Calculated properties

## Ag(111) on a GaSb(111)A substrate
r²SCAN+rVV10 results
remark: this method failed a lab check: work of separation
ideal work of separation: 1.17 J m⁻²

## MgCN2(01-12) on a SnS2(0001) substrate
r²SCAN+rVV10 results
ideal work of separation: 0.313 J m⁻²
shortest distance across the interface: 3.09 Å
interfacial dipole shift: 0.128 eV

## CaF2(110) on a LaTaO4(100) substrate
r²SCAN+rVV10 results
ideal work of separation: 1.73 J m⁻²
shortest distance across the interface: 2.29 Å
interfacial dipole shift: -0.754 eV

## BaSe(100) on a HfS2(0001) substrate
r²SCAN+rVV10 results
ideal work of separation: 0.377 J m⁻²
shortest distance across the interface: 3.46 Å
interfacial dipole shift: -0.681 eV

## hexagonal Co(10-10) on a PbBrF(001) substrate, lattice match 2
r²SCAN+rVV10 results
remark: this method failed a lab check: work of separation
ideal work of separation: 0.802 J m⁻²

## AuSn(0001) on a SiGe(110) substrate
r²SCAN+rVV10 results
remark: this method failed a lab check: work of separation
ideal work of separation: 1.60 J m⁻²

## ZnTe(110) on a SrMg2Bi2(0001) substrate
r²SCAN+rVV10 results
ideal work of separation: 0.474 J m⁻²
shortest distance across the interface: 2.75 Å
interfacial dipole shift: 0.844 eV

## Fm-3m BaF2(110) on Fm-3m HfO2(110)
r²SCAN+rVV10 results
ideal work of separation: 1.09 J m⁻²
shortest distance across the interface: 2.12 Å
interfacial dipole shift: -2.23 eV

## NiB(111) on an AlN(10-10) substrate
r²SCAN+rVV10 results
remark: this method failed a lab check: work of separation
ideal work of separation: 2.37 J m⁻²

## LaMg3(110) on a BaF2(110) substrate
r²SCAN+rVV10 results
remark: this method failed a lab check: work of separation
ideal work of separation: 0.582 J m⁻²

## MgCl2(0001) on an AgCu2PS4(010) substrate
r²SCAN+rVV10 results
ideal work of separation: 0.218 J m⁻²
shortest distance across the interface: 3.49 Å
interfacial dipole shift: -0.0438 eV

## Mo(111) on a Ti2O3(0001) substrate
r²SCAN+rVV10 results
ideal work of separation: 2.79 J m⁻²
shortest distance across the interface: 2.15 Å
work function of Mo minus that of Ti2O3: 0.483 eV

## AlN(0001)A on a Sc2O2S(0001) substrate
r²SCAN+rVV10 results
ideal work of separation: 3.55 J m⁻²
shortest distance across the interface: 1.78 Å
interfacial dipole shift: -1.86 eV

## ZrB2(0001) on a Li3Sb(111) substrate, lattice match 3
r²SCAN+rVV10 results
remark: this method failed a lab check: work of separation
ideal work of separation: 2.26 J m⁻²

## BaSnF6(11-20) on an AlP(110) substrate
r²SCAN+rVV10 results
ideal work of separation: 0.876 J m⁻²
shortest distance across the interface: 1.70 Å
interfacial dipole shift: -1.05 eV

## WSe2(0001) on a MgH2(110) substrate
r²SCAN+rVV10 results
ideal work of separation: 0.273 J m⁻²
shortest distance across the interface: 2.88 Å
interfacial dipole shift: -0.0619 eV

## cubic ZnS(110) on a c-BN(110) substrate
r²SCAN+rVV10 results
ideal work of separation: 0.210 J m⁻²
shortest distance across the interface: 2.05 Å
interfacial dipole shift: -0.304 eV

## MoO3(100) on a MgO(100) substrate
r²SCAN+rVV10 results
ideal work of separation: 0.363 J m⁻²
shortest distance across the interface: 2.38 Å
interfacial dipole shift: 1.68 eV

## P3121 Te(10-10) on Cmcm InVO4(011), fit 2
r²SCAN+rVV10 results
ideal work of separation: 0.364 J m⁻²
shortest distance across the interface: 2.67 Å
interfacial dipole shift: -1.48 eV

## Pt(100) on a PtIn2(111) substrate, lattice match 3
r²SCAN+rVV10 results
ideal work of separation: 3.06 J m⁻²
shortest distance across the interface: 2.53 Å
work function of Pt minus that of PtIn2: 1.58 eV

## P-62m Pd2Si(11-21) on P63/mmc V2AlC(0001)
r²SCAN+rVV10 results
ideal work of separation: 4.45 J m⁻²
shortest distance across the interface: 2.45 Å
work function of Pd2Si minus that of V2AlC: 0.127 eV

## HoTl(100) on a LiF(100) substrate
r²SCAN+rVV10 results
remark: this method failed a lab check: work of separation
ideal work of separation: 0.343 J m⁻²

## BaZrO3(100) on an YPO4(110) substrate
r²SCAN+rVV10 results
ideal work of separation: 1.14 J m⁻²
shortest distance across the interface: 2.17 Å
interfacial dipole shift: -1.43 eV

## NbSe2(0001) on a Rh(111) substrate
r²SCAN+rVV10 results
ideal work of separation: 1.93 J m⁻²
shortest distance across the interface: 2.39 Å
work function of NbSe2 minus that of Rh: 0.627 eV